Computed values

When SnIn2TeO8 [Cmmm, no. 65] is calculated with r2SCAN (remark: without LO-TO splitting), the highest phonon wavenumber at q = 0 (without LO–TO splitting) is 759 cm^-1.

We ran r2SCAN on AlNi2Ti2Sb [I-42d, no. 122] (remark: without LO-TO splitting) and found that its highest phonon wavenumber at q = 0 (without LO–TO splitting) is 360 cm^-1.